zinc(II) oxide, complex of Cu incorporated on the Zn sublattice and Si incorporated on the Zn sublattice ($\mathrm{Cu_{Zn}}$–$\mathrm{Si_{Zn}}$), charge +2, spin 1/2, about C1 symmetry, nucleus: Si with 4 O at 1.64 to 1.67 Å, part of the defect, 3.54 Å from the atom with the most spin / DD-PBE0 on HSE06 geometries (remark: the isotropic part lacks core polarization) / ²⁹Si isotropic hyperfine coupling constant: 0.14 MHz / ²⁹Si anisotropic hyperfine parameter b (with A∥ = a + 2b): -0.30 MHz
amorphous SiO2 with 1.4 free OH per nm², etch step (*O)3Si(OH) + HF(g) + NH3(g) → (*O)2SiF(OH) + *OH + NH3(g) (HF breaking the Si-O back bond, with NH3 as the proton's relay), at the Si that starts bonded to O at 1.62, O at 1.63, O at 1.65 and O at 1.66 Å, whose 1.66 Å bond breaks, 1.45 nm² cell / RPBE//r2SCAN+rVV10 (remark: r2SCAN+rVV10 missed its lab check on barriers; a higher saddle may lie on the way; one patch of a glass that a learned potential made; one site of one small amorphous model; other bonds change too; the saddle covers only a later part of the step; the saddle may be that of another motion; the surface is metastable, as it has a lower form) / overall activation barrier including desorption (largest uphill energy difference from any state to a later one): 0.48 eV
otherwise hydrogen-covered silicon (110) face, band of the symmetric C-H stretch of CH3 bonded to Ga (mixed with the symmetric C-H stretch of CH3 bonded to Si; 2 modes per cell) at the reacting site after the step Ga(CH3)3(g) → Ga(CH3)2* + CH3* (at two bonded surface atoms (bare Si and bare Si)), slab model with a cell area of 1.3 nm² / GGA-PBEsol (remark: the product may have lower forms) / harmonic vibrational frequency (intensity-weighted average): 2947 cm⁻¹
trimolybdenum silicide (space group Pm$\bar{3}$n), migration of the Ar interstitial, at the highest-energy saddle point for 3D diffusion, Ar coordinated by 1 Si and 4 Mo / r²SCAN (remark: rough, from a coarse k-mesh) / relaxation volume: 23.6 Å³
aluminum nitride, complex of Ge incorporated on the Al sublattice and Ti incorporated on the Al sublattice ($\mathrm{Ge_{Al}}$–$\mathrm{Ti_{Al}}$), charge +1, spin 1/2, about Cs symmetry, nucleus: N with 3 Al at 1.87 to 1.90 Å and 1 Ti at 1.95 Å, 1.95 Å from the atom with the most spin, mean of 2 alike / HSE / ¹⁴N principal hyperfine coupling constant (smallest in magnitude): -1.85 MHz / principal component of A(¹⁴N) with the second-largest magnitude: -2.85 MHz / largest-magnitude principal component of the nitrogen-14 hyperfine interaction: -3.50 MHz / core contribution to A$_{iso}$(¹⁴N): 0.65 MHz
amorphous In-Zn oxide (In:Zn = 2:1), Zn atom (bonded to 4 O; 3.92 Å from the defect) at an O vacancy holding one H (charge -1; as H on metal; the missing O was bonded to 2 In and 1 Zn; nearest metals In at 1.4 Å, In at 2.0 Å, Zn at 3.1 Å, Zn at 3.2 Å and In at 3.7 Å) / LAK on r2SCAN geometries (remark: such values missed their lab check; a learned potential made the glass; metals trap two of the electrons, and in HSE06 such forms are almost never as stable as charge +1; includes a lasting rearrangement of the glass) / C_Q(⁶⁷Zn): -19.4 MHz
Ge(111) with a monolayer of H (one on each outermost Ge atom), etch step (*Ge)Si(OH)3 + HCl(g) → *GeH + SiCl(OH)3(g) (HCl breaking the last Si-Ge back bond), lateral cell size: 1.25 nm² / transition-state theory on HSE06-D3(BJ)//r2SCAN+rVV10 (remark: r2SCAN+rVV10 missed its lab check on barriers) / log₁₀[r(1 Torr, 25 °C)/s⁻¹] for reaction from the gas phase (r per free site): -13.4 / log₁₀[r(1 Torr, 250 °C)/s⁻¹] for reaction from the gas phase (r per free site): -7.0 / log₁₀[r(1 Torr, 600 °C)/s⁻¹] for reaction from the gas phase (r per free site): -3.5 / decadic logarithm of the barrier-crossing rate constant in s⁻¹ from the adsorbed state at 25 °C: -9.0 / decadic logarithm of the barrier-crossing rate constant in s⁻¹ from the adsorbed state at 250 °C: -0.1 / decadic logarithm of the barrier-crossing rate constant in s⁻¹ from the adsorbed state at 600 °C: 4.6
gas-phase reaction Cr(CO)5(PH3) → Cr(CO)5 + PH3 / a collision-limit estimate on PBE0-D3(BJ) (remark: not checked against measurements) / log10 of an upper bound on the high-pressure rate constant in s⁻¹ at 200 °C: 0.6 / log10 of an upper bound on the high-pressure rate constant in s⁻¹ at 300 °C: 3.6 / log10 of an upper bound on the high-pressure rate constant in s⁻¹ at 400 °C: 5.7
A-lanthanum(III) oxide, B incorporated on the La sublattice ($\mathrm{B_{La}}$), under the most favourable growth conditions for the dopant, Δμ_B = -0.4 eV and Δμ_La = -1.98 eV relative to the elemental phases / r2SCAN with HSE06 band edges (remark: not checked against measurements) / defect formation energy of the +3 charge state for E$_F$ at the valence band edge: -0.64 eV / defect formation energy of the +2 charge state for E$_F$ at the valence band edge: 0.09 eV / defect formation energy of the 0 charge state for E$_F$ at the valence band edge: 2.49 eV / defect formation energy of the -1 charge state for E$_F$ at the valence band edge: 7.18 eV / defect formation energy of the -3 charge state for E$_F$ at the valence band edge: 17.13 eV / defect formation energy at mid-gap: 2.49 eV
indium(III) phosphide, Pd incorporated on the In sublattice ($\mathrm{Pd_{In}}$), spin state with total moment 3 μB for defect charge 0 and 2 μB for defect charge -1 / r²SCAN (remark: the spin is unsure; such values missed their lab check) / E(q = 0, R$_{eq}$ of q = -1) − E(q = 0, R$_{eq}$ of q = 0): 0.14 eV / electron–phonon coupling strength (Huang–Rhys factor) in charge state 0, from the geometry of charge state -1: 10 / energy of the effective phonon mode at charge 0, 1D configuration coordinate for the 0/-1 transition: 12 meV / E(q = -1, R$_{eq}$ of q = 0) − E(q = -1, R$_{eq}$ of q = -1): 0.15 eV / electron–phonon coupling strength (Huang–Rhys factor) in charge state -1, from the geometry of charge state 0: 10 / energy of the effective phonon mode at charge -1, 1D configuration coordinate for the 0/-1 transition: 12 meV
niobium mononitride (space group Fm$\bar{3}$m), sheared along [100] on (001), cell otherwise free to relax / RPBE (remark: not checked against measurements; in r2SCAN the structure is unstable, or nearly so, even before it's strained; earlier instabilities weren't tested) / engineering shear strain at peak shear stress: 11.3 %
bare bixbyite In2O3(111), band of the Hf-O stretch of O bonded to Hf and two In (one mode per cell) at the reacting site after the step HfCl4 → HfCl3* + Cl*, 1.8 nm² cell / r2SCAN+rVV10 (remark: not checked against measurements; the product may have lower forms) / out-of-plane IR intensity per cell: 130 km/mol
SiH4 adsorbed on Si-terminated CoSi2(111) precovered with 2.7 (Cp) per nm², 1.49 nm² cell / r2SCAN+rVV10//rev-vdW-DF2 (remark: the same calculation in rev-vdW-DF2 missed its lab check on clean surfaces; the search may have missed a lower arrangement of the layer) / binding energy to the surface (negative if bound): -0.24 eV
otherwise clean Si0.5Ge0.5(001)-2×1, strained to the lattice of Si (−2.0%), reaction SnH2* → SnH* + H* (decomposition of an adsorbed fragment; the group's H moves to a surface Ge atom that is bonded to its site) bridging neighbouring atoms of two dimers in one row (Si and Si), 2.36 nm² cell / RPBE//r2SCAN+rVV10 (remark: r2SCAN+rVV10 missed its lab check on barriers; a state with two lone dangling bonds may have a lower, spin-polarized form; one random arrangement of the alloy) / activation energy barrier (E$_a$): 0.57 eV / activation energy for the back reaction: 0.68 eV
zinc-blende GaP (space group F-43m), Nb on Ga's site, net spin 1 μB at charge +1 and 2 μB at charge 0 / HISS (remark: such values missed their lab check) / E$_{em}$^vert (e⁻ capture, initial q = +1): 1.83 eV / E$_{abs}$ for electron photoemission to the conduction band from q = 0 (vertical): 2.12 eV / E$_{em}$ for hole capture at q = 0 (vertical, if radiative): 0.43 eV / vertical valence-band-to-defect transition energy, initial charge +1: 0.71 eV
vacuum-separated ZrO$_2$ (001) slab containing 6 cation planes and constructed from the non-centrosymmetric orthorhombic structure (space group Pca2_1), polar axis along c, 1×2 cell of 53 Å² with 1 Ca on Zr sites in the middle layers, 1 O vacancy, and 2 each of OH⁻ added on the positive face and H⁺ on the negative face / r2SCAN+rVV10 (remark: not checked against measurements) / mean Ca ECoN: 6.0 / average bond length around calcium: 2.303 Å / average atoms-in-molecules (AIM) charge on calcium: 1.58 e / shortest Ca–vacancy distance d(Ca–V_O): 3.17 Å / avg. bond-vector change (far from dopants): 0.13 Å
hexagonal germanium oxide, complex of F incorporated on the O sublattice and Si incorporated on the Ge sublattice ($\mathrm{F_{O}}$–$\mathrm{Si_{Ge}}$), in the q = +1 charge state / r²SCAN (remark: such values missed their lab check) / initial-state chemical shift of the oxygen 1s binding energy for one atom 3.5 Å from the centre of the defect, referenced to the perfect lattice: 0.19 eV / initial-state chemical shift of the germanium 2p binding energy for one atom 3.5 Å from the centre of the defect, referenced to the perfect lattice: 0.55 eV / initial-state chemical shift of the oxygen 1s binding energy for one atom 3.8 Å from the centre of the defect, referenced to the perfect lattice: 0.37 eV / initial-state chemical shift of the germanium 2p binding energy for one atom 3.8 Å from the centre of the defect, referenced to the perfect lattice: 0.69 eV / initial-state chemical shift of the germanium 2p binding energy for one atom 3.9 Å from the centre of the defect, referenced to the perfect lattice: 0.37 eV / initial-state chemical shift of the oxygen 1s binding energy for one atom 4.2 Å from the centre of the defect, referenced to the perfect lattice: 2.41 eV
isolated S adatom on the bare TaC(100) surface / rev-vdW-DF2 (remark: the same calculation in r2SCAN+rVV10 missed its lab check on barriers) / lowest hopping diffusion barrier: 0.394 eV
ordered Ga$_{0.25}$Al$_{0.75}$P (space group P$\bar{4}$3m), F in an interstitial position ($\mathrm{F_{i}}$), ordered phase of the alloy, optimal growth conditions for incorporation, F chemical potential -4.67 eV relative to its elemental reference / r2SCAN with HSE06 band edges (remark: a lower state may be missing; not checked against measurements) / defect formation energy of the +1 charge state for E$_F$ at the valence band edge: 2.32 eV / defect formation energy of the -1 charge state for E$_F$ at the valence band edge: 3.26 eV / defect formation energy at mid-gap: 2.10 eV
Al2O3 on GaN(0001), O atom (bonded to 4 Ga at 1.97 to 2.14 Å; 0.2 Å from the defect's centre; 1.6 Å into the GaN from the interface at the Ga face (0001) of GaN) at an N vacancy (charge +3; 1.5 Å into the GaN from the interface at the Ga face (0001) of GaN) in a stack / HSE06 ΔSCF (remark: atoms' shifts narrowly missed their lab check; one small model of the interface; the glass has partly ordered; includes a wider rearrangement of the stack; atoms move off their sites; includes this model's interface dipole) / oxygen 1s binding energy minus its average over the interior of the amorphous Al$_2$O$_3$ lacking the defect: 1.07 eV
amorphous In-Zn oxide (In:Zn = 1:2), O atom (bonded to 2 In and 2 Zn; 2.41 Å from the defect) at interstitial H (charge -1; as H on metal; nearest metals Zn at 1.8 Å, In at 1.9 Å, In at 2.3 Å, Zn at 2.8 Å and Zn at 3.2 Å) / HSE06 on r2SCAN geometries (remark: such values missed their lab check; a learned potential made the glass; usually not the lowest form at this charge; includes a lasting rearrangement of the glass) / ¹⁷O QCC (C_Q): 2.90 MHz
Ru$_2$Al$_3$ (space group I4/mmm), Si incorporated on the Ru sublattice ($\mathrm{Si_{Ru}}$), chemical potentials bounded by the elemental phases or spontaneous vacancy formation, competing compounds not considered / PBEsol on r2SCAN geometries (remark: not checked against measurements; may not be converged with the cell's size) / defect formation energy of dissolved Si, Ru-rich chemical potentials, bulk Si reference: 1.80 eV / defect formation energy of dissolved Si, Al-rich chemical potentials, bulk Si reference: 0.12 eV
the reaction IrCp(CO)2* → IrCp(CO)* + CO* on Ir(100) / RPBE//rev-vdW-DF2 (remark: it probably has a faster way to split; no saddle, as the path falls straight to the products) / barrier along the proposed path, relative to the gas-phase reactant: -2.38 eV
diffusion of subsurface B toward the Rh(100) surface, boron at 1.7 atoms per nm², moving from its lowest energy minimum at depths of 2.15 to 4.3 Å to its lowest at depths up to 2.15 Å / rev-vdW-DF2 + harmonic transition-state theory (remark: not checked against measurements) / log10 of the rate coefficient in 1/s at 200 °C: -7.1 / log10 of the rate coefficient in 1/s at 300 °C: -3.5 / log10 of the rate coefficient in 1/s at 400 °C: -1.0